DFT results

[PBEsol] weberite-type La3NbO7 [No. 62], substitutional yttrium on the lanthanum site (6-fold site), 1 out of 12: lattice constant a = 7.652 Å, b lattice parameter = 11.05 Å, lattice parameter c = 7.644 Å, average distance from the dopant site to its 6 nearest neighbors = 2.312 Å, change in cell volume per atom = -0.709 %
[r²SCAN] Ag3TeSe3Br [No. 160], substitutional arsenic on the selenium site, 1 out of 12: lattice constant a = 8.152 Å, lattice parameter c = 11.93 Å, average distance from the dopant site to its 4 nearest neighbors = 2.558 Å, change in cell volume per atom = -0.446 %